GGA-PBEsol predicts that Hf$_3$MnPd$_{12}$ [P4/mmm] (+1.5% shear deformation between [001] and [110]) has a magnetic moment per atom of 0.27 Bohr magnetons per atom.
GGA-PBEsol predicts that V$_2$CoNi$_2$Si$_4$ [P3m1] has a magnetic moment per atom of 0.16 Bohr magnetons per atom.
r²SCAN gives Fe$_2$PdCo$_6$ [C2/m] a magnetic moment per atom of 1.90 Bohr magnetons per atom.
optPBE-vdW gives Ca2RuAg3O6 [C2/m] a magnetic moment per atom of 0.24 Bohr magnetons per atom.